Within r²SCAN on HSE06 geometries, Al incorporated on the Sn sublattice in cassiterite (tin(IV) oxide) (charge 0, spin 1/2, about C2v symmetry, nucleus: Sn with 6 O at 2.03 to 2.21 Å, 2.21 Å from the atom with the most spin, mean of 2 alike) (remark: the isotropic part lacks core polarization) is found to have an isotropic ¹¹⁹Sn hyperfine coupling a of 126 MHz and an axial ¹¹⁹Sn hyperfine coupling b (A∥ = a + 2b) of 5.94 MHz.